First-principles data

According to HSEsol, Y on Al's site next to Zn on Al's site in alpha-Al2O3 [R-3c] (in its lowest form at each charge) (remark: not checked against measurements) has a trap level E$_t$ − E$_v$ (+/0) of 0.62 eV, a shift per unit pressure of the (+1/0) defect level measured from the valence band edge, E$_T$ − E$_V$ of -9 meV/GPa and a pressure coefficient of the energy separation from the (+1/0) level up to the CBM of 58 meV/GPa.

According to HSEsol, Ag on Zn's site next to a vacancy of Zn in wurtzite ZnO [P63mc] (in its lowest form at each charge) (remark: not checked against measurements) has a trap level E$_t$ − E$_v$ (0/-) of 0.60 eV, a shift per unit pressure of the (0/-1) defect level measured from the valence band edge, E$_T$ − E$_V$ of -9 meV/GPa and a pressure coefficient of the energy separation from the (0/-1) level up to the CBM of 23 meV/GPa.

At the hybrid DFT (HSE06) level, a vacancy–Zn defect pair (V$_{\mathrm{N}}$–Zn$_{\mathrm{Al}}$) in AlN (aluminum nitride) (M$_{tot}$ = 1 μ_B at q = +1, M$_{tot}$ = 0 μ_B at q = 0) shows a trap level E$_t$ − E$_v$ (+/0) of 1.46 eV and a trap depth E$_c$ − E$_t$ (+/0) of 4.13 eV.

At the hybrid DFT (HSE06) level, Ru on the In site in InP (indium phosphide) (M$_{tot}$ = 0 μ_B at q = +1, M$_{tot}$ = 1 μ_B at q = 0) shows a trap level E$_t$ − E$_v$ (+/0) of 0.83 eV and a trap depth E$_c$ − E$_t$ (+/0) of 0.52 eV.

According to DD-RSH-CAM + a hydrogenic model with r2SCAN's band mass, Sn on the Al site in Al$_4$Sb$_3$As [P-43m] (alloy with an ordered atomic arrangement) (remark: spin-orbit coupling matters here, and is left out; this method missed its lab check) has a trap level E$_t$ − E$_v$ (+/0) of 1.45 eV and a trap depth E$_c$ − E$_t$ (+/0) of 0.02 eV.

At the hybrid DFT (HSE06) level, Ru on the C site in Si$_2$CN$_4$ (silicon carbodiimide nitride) [Aea2] (remark: less sure for a partly filled d or f shell; the host's gap may be too narrow) shows a trap level E$_t$ − E$_v$ (+/0) of 1.97 eV, a trap depth E$_c$ − E$_t$ (+/0) of 3.81 eV, a trap level E$_t$ − E$_v$ (0/-) of 2.83 eV and a trap depth E$_c$ − E$_t$ (0/-) of 2.95 eV.

According to r2SCAN+rVV10 + spin-orbit coupling, 2% biaxially tensile-strained free-standing ML 2H-WS$_2$ containing one P_S defect (remark: such values missed their lab check) has a trap level E$_t$ − E$_v$ (0/-) of 0.51 eV, a trap depth E$_c$ − E$_t$ (0/-) of 0.92 eV and a CTL (0/-1) w.r.t. vacuum of -5.28 eV.

At the hybrid DFT (HSE06) level, Cl on Se's site in free-standing monolayer InSe (remark: such values missed their lab check) shows a trap level E$_t$ − E$_v$ (+/-) of 1.90 eV, a trap depth E$_c$ − E$_t$ (+/-) of 0.36 eV and a CTL (+1/-1) w.r.t. vacuum of -4.53 eV.

At the hybrid DFT (HSE06) level, Ni on the Al site in rhombohedral lanthanum aluminate [R-3c] (M$_{tot}$ = 0 μ_B at q = +1, M$_{tot}$ = 1 μ_B at q = 0) shows a trap level E$_t$ − E$_v$ (+/0) of 1.24 eV and a trap depth E$_c$ − E$_t$ (+/0) of 4.23 eV.

According to HISS, vanadium on the La site in A-lanthanum oxide (M$_{tot}$ = 1 μ_B at q = +3, M$_{tot}$ = 0 μ_B at q = +2) (remark: the host itself traps this carrier about as well; this method missed its lab check) has a trap level E$_t$ − E$_v$ (3+/2+) of 1.05 eV and a trap depth E$_c$ − E$_t$ (3+/2+) of 4.84 eV.

At the DD-r2SCAN level, a F–P defect pair (F$_{\mathrm{i}}$–P$_{\mathrm{N}}$) in GaN (gallium nitride) (total magnetic moment 0 μB for q = +3 and 1 μB for q = +2, metastable configuration at q = +2) (remark: it has rearranged away from the named sites; one charge is never the lowest (negative U)) shows a trap level E$_t$ − E$_v$ (3+/2+) of 2.58 eV and a trap depth E$_c$ − E$_t$ (3+/2+) of 1.11 eV.

At the DD-r2SCAN level, a vacancy–P defect pair (V$_{\mathrm{Si}}$–P$_{\mathrm{Si}}$) in 4H-silicon carbide (h and k Si sites, moment 3 μB for q = 0 and 2 μB for q = -1, metastable structure for q = 0) shows a trap level E$_t$ − E$_v$ (0/-) of 1.87 eV and a trap depth E$_c$ − E$_t$ (0/-) of 1.63 eV.